[r2SCAN] tetragonal Y₃Rh₂Sn [P4/mmm], (101) surface, 9.7 Å slab: average nearest-neighbour interatomic distance = 2.859 Å, slab thickness between the outermost nuclei = 8.084 Å, min. internuclear distance = 2.696 Å
[r2SCAN] monoclinic YSeO₃F [P2₁/c], substitutional phosphorus on the oxygen site (3-fold site), 1/12 substitution (remark: doubtful): theoretical largest energy gap near the Fermi level = 1.796 eV
[r2SCAN] tetragonal AgCuHgGeTe₄ [I4̄], substitutional cadmium on the mercury site, 1/5 substitution: energy of substitution = -0.6 eV
[LDA] tetragonal LaIrSbO [P4/nmm], (100) surface, 6.3 Å slab: N(E) within ~0.2 eV of EF = 0.527 states/eV per atom
[DSH] GeSe2 [I-42d], W substituting for Ge, 1 in 10: theoretical largest energy gap near the Fermi level = 1.730 eV, theoretical electronic gap between occupied and empty levels = 1.730 eV; vs expt.: undoped GeSe2 (amorphous): optical gap = 2.18 eV (298 K, Tauc gap)
[HSE06] tetragonal Mg₂Rh₂Si [P4/mbm], (100) surface, 6.1 Å slab: N(E) within ~0.2 eV of EF = 0.525 states/eV per atom
[WC] Cs2SrMnBr6 [P-3m1], (10-10) surface, 6.7 Å film: largest on-site spin moment = 4.519 Bohr magnetons
[rVV10] orthorhombic W₃ReSe₄Te₄ [Imm2]: N(E) within ~0.4 eV of EF = 0.222 states/eV per atom
[rVV10] HfZrPtSe6 [P3m1], Sb substituting for Se (site 6 of 6), 1 in 24: N(E) within ~0.4 eV of EF = 0.299 states/eV per atom
[PBEsol] K4In4As3P [P1] (remark: doubtful: it relaxed to a cell whose proportions differ from the given one's by over 8%): formation energy = -0.4 eV per atom
[PBEsol] tetragonal ordered Mg₂In₂.₅Ga₀.₅ [P4/mmm], substitutional germanium on the gallium site, 1/4 substitution: N(E) within ~0.4 eV of EF = 0.379 states/eV per atom
[r2SCAN+D3(BJ)] Ta5Te2 [I4/mmm]: cell length a = 3.436 Å, lattice parameter c = 24.79 Å, theoretical density = 13.16 g/cm^3, average nearest-neighbour interatomic distance = 2.870 Å, mean interlayer d-spacing = 12.39 Å
[r2SCAN] cubic Rb₂TcCl₆ [Fm3̄m], neutral rubidium vacancy defect, 36-site supercell, all Δμ = 0 relative to the elemental phases: E_form = 4.4 eV
[HSE03] tetragonal SrMgZn [P4/nmm], (101) surface, 7.9 Å slab: vacuum work function = 3.3 eV
[HSE06] SrGeSe3 [C2/m], (001) surface, 9.4 Å film: theoretical direct band gap = 2.665 eV
[SevenNet-0 (machine-learned potential)] rhombohedral ZrAuCu₃Ni [R3m]: K0 = 146 GPa
[revM06] rhombohedral ordered SrSi₀.₅Ge₀.₅H₆ [R3̄m]: volume per atom = 10 A^3/atom
[PBEsol] monoclinic IrPdSi₂ [P2₁/m] (remark: without LO-TO splitting): highest phonon wavenumber at q = 0 (without LO–TO splitting) = 425 cm^-1
[rMS-RPBEl] GaBAs2 [P3m1], neutral As vacancy (next to 1 B and 3 Ga), 36-atom cell (remark: doubtful): net spin magnetic moment per cell = 0.250 Bohr magnetons, largest on-site spin moment = 0.108 Bohr magnetons
[PET-OMat-S (machine-learned potential)] Co5Ge3 [P63/mcm]: K0 = 149 GPa
[r2SCAN] rhombohedral Mo₂Mn₃Co [R3̄m]: volume per atom = 12 A^3/atom
[SG4] monoclinic Au₈Cu₄Bi [C2/m], neutral gold vacancy defect (site 2 of 4), 26-site supercell, all Δμ = 0 relative to the elemental phases (remark: doubtful: it includes the strain energy of another functional's geometry): E_form = 1.1 eV
[r2SCAN+rVV10] monoclinic Ag₂InNiF₈ [P2/m]: N(E) within ~0.4 eV of EF = 0.287 states/eV per atom, spin polarization P close to the Fermi level = 55.09 %, largest on-site spin moment = 1.565 Bohr magnetons
[r2SCAN] triclinic Pt₄Co₃NiGa₄ [P1̄]: average bond length from Co to its 12 closest atoms = 2.671 Å
[HSE06] rhombohedral CsLiTlBi [R3m], neutral thallium vacancy defect, supercell of 32 atoms: theoretical largest energy gap near the Fermi level = 0.789 eV, theoretical electronic gap between occupied and empty levels = 0.000 eV
[PBEsol] orthorhombic LaAuZn₂Si [Imm2], (100) surface, 12.7 Å slab: N(E) within ~0.2 eV of EF = 0.490 states/eV per atom
[BEEF-vdW] tetragonal Zr₂ZnIn [I4/mmm], (100) surface, 6.5 Å slab: theoretical band gap = 0.0 eV
[HISS] NbMnCoGa [F-43m], (110) surface, 6.2 Å film: N(E) within ~0.2 eV of EF = 0.323 states/eV per atom, spin polarization P close to the Fermi level = 50.72 %, largest on-site spin moment = 4.192 Bohr magnetons
[r2SCAN] tetragonal Hf₂CrIr [P4/mmm]: volume per atom = 17 A^3/atom
[r2SCAN+rVV10] PdCu [R-3m], neutral Pd vacancy, 32-atom cell, Pd-rich: E_form = 1.7 eV
[HSE06] orthorhombic Sr₂GdO₄ [Pbam], (010) surface, 5.0 Å slab (remark: doubtful): theoretical band gap = 0.9 eV
[PBEsol] tetragonal Hf₅N₄ [I4/m], (001) surface, 9.1 Å slab: surface formation energy = 1.7 J/m^2